DFT results

Formula & Symmetry & Case & Theory & Remark & Result \\
\hline
diamond cubic Si & - & substitutional gold complexed with a vanadium interstitial defect, charge +2, spin 1, about C2v symmetry, nucleus: Si with 4 Si at 2.35 to 2.41 Å and 1 V at 2.75 Å, 2.75 Å from the atom with the most spin & HSE06 & - & spin density integrated over the atom's Voronoi cell 0.061 electrons; spin-up minus spin-down p occupation in the atom's PAW sphere 0.020 electrons \\
HfSiO$_{4}$ & I4$_{1}$/amd, no. 141 & aluminum–titanium complex ($\mathrm{Al_{Si}}$–$\mathrm{Ti_{Hf}}$), charge 0, spin 1/2, about Cs symmetry, nucleus: Si with 4 O at 1.61 to 1.64 Å, 3.88 Å from the atom with the most spin & PBEsol on HSE06 geometries & - & spin density integrated over the atom's Voronoi cell 0.000 electrons \\
cubic Y$_{2}$O$_{3}$ & Ia-3, no. 206 & manganese dopant on an yttrium site, charge -1, spin 5/2, on the Y site with 6 O at a mean 2.28 Å, about S6 symmetry, nucleus: Mn with 6 O at 2.30 Å, part of the defect and with the most spin & DD-PBE0 on HSE06 geometries & - & spin density integrated over the atom's Voronoi cell 4.723 electrons \\
α-quartz SiO$_{2}$ & - & carbon–sulfur complex ($\mathrm{C_{O}}$–$\mathrm{S_{O}}$), charge +1, spin 1/2, about C1 symmetry, nucleus: Si with 3 O at 1.61 Å and 1 C at 1.86 Å, 1.86 Å from the atom with the most spin & DD-PBE0 on HSE06 geometries & - & spin density integrated over the atom's Voronoi cell 0.004 electrons \\
4H-SiC & - & gallium dopant on a silicon site complexed with a vanadium dopant on a silicon site, 4H polytype, charge -1, spin 1/2, on the hexagonal site of Si and the quasi-cubic site of Si, about Cs symmetry, nucleus: V with 4 C at 1.92 to 1.98 Å, part of the defect and with the most spin & r2SCAN on HSE06 geometries & - & spin density integrated over the atom's Voronoi cell 0.981 electrons \\
wurtzite GaN & P63mc & Ca on Ga's site, charge +1, spin 1, about Cs symmetry, nucleus: Ca with 4 N at 2.19 to 2.26 Å, part of the defect, 2.26 Å from the atom with the most spin & r2SCAN on HSE06 geometries & - & spin density integrated over the atom's Voronoi cell 0.069 electrons \\
HfZrO4 & Pc & La on Zr's site next to W on Hf's site, polar orthorhombic phase, Hf and Zr in alternate (001) planes, charge -3, spin 1, about C1 symmetry, nucleus: O with 1 Hf at 2.02 Å, 1 W at 2.10 Å and 1 La at 2.40 Å, 2.1 Å from the atom with the most spin & r2SCAN on HSE06 geometries & - & spin density integrated over the atom's Voronoi cell 0.086 electrons \\
HfO$_{2}$ & Pca2$_{1}$, no. 29 & fluorine–scandium complex ($\mathrm{F_{O}}$–$\mathrm{Sc_{Hf}}$), charge -1, spin 1/2, on the O site with 3 Hf at a mean 2.10 Å, about C1 symmetry, nucleus: Sc with 6 O at 2.11 to 2.36 Å and 1 F at 2.14 Å, part of the defect, 3.89 Å from the atom with the most spin & r2SCAN on HSE06 geometries & this charge is never the stable one; the electron may be partly the host's own & spin density integrated over the atom's Voronoi cell 0.009 electrons \\
zincblende GaAs & F-43m, no. 216 & tantalum dopant on a gallium site, charge +1, spin 1/2, about D2d symmetry, nucleus: Ta with 4 As at 2.50 Å, part of the defect and with the most spin & DD-PBE0 on HSE06 geometries & - & spin density integrated over the atom's Voronoi cell 0.754 electrons \\
beta-Si$_{3}$N$_{4}$ & P6$_{3}$/m, no. 176 & rhodium dopant on a silicon site, charge -1, spin 1, about C1 symmetry, nucleus: Si with 4 N at 1.66 to 1.75 Å, 3.11 Å from the atom with the most spin & PBEsol on HSE06 geometries & - & spin density integrated over the atom's Voronoi cell 0.018 electrons \\
zincblende GaP & - & cadmium–vacancy complex ($\mathrm{Cd_{Ga}}$–$\mathrm{Va_{P}}$), charge +1, spin 1/2, about Cs symmetry, nucleus: Ga with 3 P at 2.31 to 2.32 Å, 4.3 Å from the atom with the most spin & DD-PBE0 on HSE06 geometries & this charge is never the stable one & spin density integrated over the atom's Voronoi cell 0.143 electrons \\
C & Fd-3m, no. 227 & substitutional gold, charge -2, spin 1/2, about Cs symmetry, nucleus: C with 4 C at 1.52 to 1.55 Å, 5.35 Å from the atom with the most spin, mean of 2 alike & r2SCAN on HSE06 geometries & - & spin density integrated over the atom's Voronoi cell 0.017 electrons \\
monoclinic ZrO2 & P21/c & Si on Zr's site next to Ti on Zr's site, charge -1, spin 1/2, about C1 symmetry, nucleus: Zr with 7 O at 2.07 to 2.25 Å, 3.37 Å from the atom with the most spin & HSE06 & - & spin density integrated over the atom's Voronoi cell 0.002 electrons; atomic d spin population ρ$_{d}$ (PAW sphere) 0.001 electrons \\
diamond-cubic Ge & Fd-3m & B on Ge's site next to S on Ge's site, at the measured lattice, charge 0, spin 1/2, about Cs symmetry, nucleus: Ge with 4 Ge at 2.45 Å, 6.12 Å from the atom with the most spin, mean of 2 alike & r2SCAN on HSE06 geometries & - & spin density integrated over the atom's Voronoi cell 0.022 electrons \\
β-Ga$_{2}$O$_{3}$ & C2/m, no. 12 & chlorine–zinc complex ($\mathrm{Cl_{O}}$–$\mathrm{Zn_{Ga}}$), charge +1, spin 1/2, on the Ga site with 4 O at a mean 1.84 Å and the O site with 3 Ga at a mean 1.91 Å, about C1 symmetry, nucleus: Ga with 4 O at 1.81 to 1.89 Å, 3.26 Å from the atom with the most spin & r2SCAN on HSE06 geometries & - & spin density integrated over the atom's Voronoi cell -0.003 electrons \\
rutile SnO$_{2}$ & P4$_{2}$/mnm, no. 136 & tantalum–zinc complex ($\mathrm{Ta_{Sn}}$–$\mathrm{Zn_{Sn}}$), charge +1, spin 1, about C1 symmetry, nucleus: Sn with 6 O at 2.03 to 2.07 Å, 4.7 Å from the atom with the most spin & HSE06 & - & spin density integrated over the atom's Voronoi cell -0.001 electrons \\
2H-AlN & - & silicon–nitrogen complex ($\mathrm{Si_{Al}}$–$\mathrm{N_{i}}$), charge -1, spin 1/2, about C1 symmetry, nucleus: Si with 4 N at 1.71 to 1.85 Å, part of the defect and with the most spin & r2SCAN on HSE06 geometries & this charge is never the stable one & spin density integrated over the atom's Voronoi cell 0.315 electrons \\